Calculated properties

When Al₂O₃(011̄2) (R3̄c) with a BeO(0001)A (P6₃mc) overlayer is calculated with r2SCAN+rVV10, the ideal work of separation is 1.83 J/m², the shortest interatomic distance across the interface is 1.68 angstrom and the interfacial dipole is -1.12 eV.

When the BaF₂(110) (Fm3̄m)/YF₃(010) (Pnma) heterointerface is calculated with r2SCAN+rVV10 with HSE06 band edges, the ΔE_v (film relative to the substrate) is -0.0632 eV and the ΔE_c (film relative to the substrate) is -1.54 eV.

We ran HSE06 + spin-orbit coupling on Ge/AlAs0.5P0.5 on GaAs(110) and found that its ΔE_v (first layer relative to the second layer) is 1.43 eV, its calculated bandgap of the first layer is 0.711 eV and its calculated bandgap of the second layer is 2.00 eV.

When In₀.₃₁₂₅Ga₀.₆₈₇₅As₀.₅Sb₀.₅/InP, (001) orientation, at the in-plane lattice constant of InP is calculated with HSE06 + spin-orbit coupling, the ΔE_c (second layer relative to the first layer) is -0.0280 eV, the ΔE_v (first layer relative to the second layer) is 0.944 eV, the calculated bandgap of the first layer is 0.469 eV and the calculated bandgap of the second layer is 1.38 eV.

We ran r2SCAN on trigonal V₄N (vanadium nitride) in P3₁21, trigonal and found that its B_0 is 213 GPa.

We ran r2SCAN+rVV10 on TiN(001)/In₂O₃(0001) (corundum structure) and found that its interface spacing is 2.14 angstrom.

When Cmcm V2B3(010) on P63mc AlN(10-10) is calculated with r2SCAN+rVV10, the shortest interatomic distance across the interface is 2.03 angstrom and the interfacial dipole is 0.111 eV.

When the TiNBr/HgI₂ vdW heterojunction is calculated with r2SCAN+rVV10 with HSE06 band edges, the ΔE_c (top layer relative to the bottom layer) is -1.43 eV.

We ran r2SCAN+rVV10 on BiOBr(001) (P4/nmm) with a SrF₂(110) (Fm3̄m) overlayer and found that its ideal work of separation is 0.260 J/m², its shortest interatomic distance across the interface is 3.22 angstrom and its interfacial dipole is 0.0158 eV.

When the Li₂Te(110) (Fm3̄m)/CdZnTe₂(100) (P4̄m2) [zincblende (110)] heterointerface is calculated with r2SCAN+rVV10 with HSE06 band edges, the ΔE_v (film relative to the substrate) is -0.484 eV and the ΔE_c (film relative to the substrate) is 0.907 eV.

When GeSe(100) (Pnma) with a BaS(100) (Fm3̄m) overlayer is calculated with r2SCAN+rVV10, the ideal work of separation is 0.554 J/m², the shortest interatomic distance across the interface is 2.58 angstrom and the interfacial dipole is -1.03 eV.

When the In(101)/1L-InSe junction is calculated with r2SCAN+rVV10, the unrelaxed W_sep is 0.355 J/m², the interface distance d is 3.21 angstrom, the work function Φ of the contact is 3.93 eV and the vacuum level with the sheet relative to that without it is 0.320 eV.